DFT results

bare Al(111) slab, O atom (bonded to 3 Al of the surface) of the adsorbed product of the step MoO2Cl2 → MoOCl2* + O*, adsorbed at an areal density of 0.91/nm² by PBEsol ΔSCF on r2SCAN+rVV10 geometries (remark: not checked against measurements; the product may have lower forms) => O 1s core-level shift (CLS) from O bound to Mo in gas-phase MoO2Cl2 after conversion to the vacuum scale by adding the adsorbate-free surface's work function -3.21 eV
h-BN (space group P63/mmc), vacancy of N next to interstitial H, at the measured lattice, charge +1, spin 1/2, about Cs symmetry, nucleus: B with 3 N at 1.42 to 1.45 Å, 2.5 Å from the atom with the most spin by r2SCAN on HSE06 geometries (remark: this charge is never the stable one; in a test radical the isotropic part was over 25% off the all-electron value) => ¹¹B isotropic HFCC 23.8 MHz, A_dip(¹¹B) (A∥ = A_iso + 2A_dip) 1.65 MHz
pseudomorphic Hf on clean ZrN(100) by RPBE (remark: the same calculation in r2SCAN+rVV10 missed its lab check on wetting) => formation energy per atom of monolayer 1 relative to the unstrained bulk metal (negative = wetting) 0.40 eV, incremental formation energy per atom of layer 2 vs. unstrained bulk metal -0.19 eV, incremental formation energy per atom of layer 3 vs. unstrained bulk metal 0.11 eV, Δγ = (E_ML/sub − E_sub − N E_bulk)/A 0.62 J/m², average energy per atom to desorb the whole first monolayer as free atoms 5.49 eV
gas-phase dissociative electron attachment e⁻ + AlMe2Br → AlMe2⁻ + Br by ωB97M-V//ωB97X-D3(BJ) (remark: not checked against measurements) => 0 K thermochemical threshold energy 3.67 eV